{"compound": "CsCl-type NiAl", "system": "Au_Al", "method": "PBEsol", "remark": "not checked against measurements", "relaxation volume [Å³]": 4.4, "slope of the formation energy with tensile biaxial strain in the (001) plane [meV/%]": -33, "slope of the formation energy with tensile strain under uniaxial stress along [100] [meV/%]": -10}
{"compound": "hcp Ru", "space_group": "P63/mmc", "system": "Mg on Ru's site next to a vacancy of Ru, in the lowest form on its migration path", "method": "RPBE", "remark": "a rival form or path lies close; the same calculation in PBEsol missed its lab check", "relaxation volume [Å³]": -0.9}
{"compound": "Al3Sc", "space_group": "Pm-3m", "system": "Nb on Sc's site at the coherent twin boundary on (111), a mirror twin", "method": "r²SCAN (VASP)", "relaxation volume (far from the fault) [Å³]": -7.0}
{"compound": "cubic BAs", "system": "As_B, in its lowest form at each charge", "method": "HSE06", "remark": "not checked against measurements", "relaxation volume (charge 0) [Å³]": 17.8, "slope of the formation energy with tensile biaxial strain in the (001) plane (charge 0) [meV/%]": -246, "slope of the formation energy with tensile strain under uniaxial stress along [110] (charge 0) [meV/%]": -121}
{"compound": "α-quartz SiO2", "space_group": "P3221", "system": "interstitial Ga, in the lowest form on its migration path", "method": "r2SCAN", "remark": "a rival form or path lies close; not checked against measurements", "relaxation volume (charge +3, Fermi level at the valence band top) [Å³]": -3.9, "relaxation volume (charge +3, Fermi level at the conduction band bottom) [Å³]": 40.8}
{"compound": "zircon (ZrSiO₄)", "system": "Va_Si, in its lowest form at each charge", "method": "HSEsol", "remark": "not checked against measurements", "relaxation volume (charge -4, Fermi level at the valence band top) [Å³]": 13.8, "relaxation volume (charge -4, Fermi level at the conduction band bottom) [Å³]": -2.4, "slope of the formation energy with tensile biaxial strain in the (001) plane (charge -4, Fermi level at the valence band top) [meV/%]": -175, "slope of the formation energy with tensile strain under uniaxial stress along [100] (charge -4, Fermi level at the valence band top) [meV/%]": -83}
{"compound": "tetragonal Al₃Zr intermetallic", "space_group": "I4/mmm", "system": "Co_Al, the 4c Al site, D023 structure", "method": "r2SCAN", "relaxation volume (200-site supercell) [Å³]": -3.3, "distance from the defect atom to the nearest Al atom [Å]": 2.71, "Bader charge of the Co defect atom [e]": -0.96, "local magnetic moment of the Co defect atom along the cell's [μB]": 1.71}
{"compound": "monoclinic InGaZnO₄ (indium gallium zinc oxide)", "space_group": "P2/m", "system": "N_O–Va_O, with its cations ordered, in its lowest form at each charge", "method": "r2SCAN", "remark": "not checked against measurements", "relaxation volume (charge +1, Fermi level at the valence band top) [Å³]": 3.3, "relaxation volume (charge +1, Fermi level at the conduction band bottom) [Å³]": 6.5, "slope of the formation energy with tensile biaxial strain in the (001) plane (charge +1, Fermi level at the valence band top) [meV/%]": -75, "slope of the formation energy with tensile strain under uniaxial stress along [100] (charge +1, Fermi level at the valence band top) [meV/%]": -62}